Computed values

Within r2SCAN+rVV10, S-substituted amorphous Al2O3 (9.9 O/nm² replaced, initially bare surface) (A = 1.11 nm² per surface cell) (remark: a rebuilt layer, which a real surface needn't reach; from a provisional projection; one patch of a glass that a learned potential made; the slab may be too thin) is found to have an average ICOHP per intact Al–O backbond prior to modification, for raised surface Al coordinated to 3 added S of -4.99 eV and a post-modification average ICOHP of the intact back-bonds to O from a raised surface Al coordinated to 3 added S of -4.69 eV. Within r2SCAN+rVV10, initially adsorbate-free monoclinic ZrO2(001) (restructured, HBr uptake of 2.8 molecules nm⁻²) (A = 1.07 nm² per surface cell) (remark: a rebuilt layer, which a real surface needn't reach; from a provisional projection) is found to have an avg. ICOHP (Zr–O back bonds, intact), before modification, surface Zr binding 1 added Br of -4.83 eV and a post-modification mean ICOHP of surviving back bonds to O at surface Zr bonded to 1 added Br of -4.52 eV.